Within DFT-PBEsol, Ge3C (space group P3m1) is found to have a DOS near E_F (about ±0.2 eV) of 0.168 states/eV per atom.
ordered W0.5Mo0.5N (space group P3m1) was studied in DFT-PBEsol, where its DOS near E_F (about ±0.2 eV) equals 0.645 states/eV per atom, its Hill-averaged shear modulus G_H equals 77.31 GPa, its modulus of elasticity (Hill average) equals 213.7 GPa, its elastic stiffness coefficient c11 equals 374.8 GPa, its elastic stiffness coefficient c12 equals 208.4 GPa and its elastic stiffness coefficient c13 equals 250.7 GPa.
An atomically thin sheet of NbW2S4Se2 (space group Cm) (2 layers thick) was studied in rev-vdW-DF2, where its DOS near E_F (about ±0.2 eV) equals 0.400 states/eV per atom.
Within WC, a (0 1 0)-oriented ordered NiGe0.5Si0.5 surface (space group P21/m) (film 3.4 angstroms in thickness) is found to have a DOS near E_F (about ±0.2 eV) of 0.650 states/eV per atom.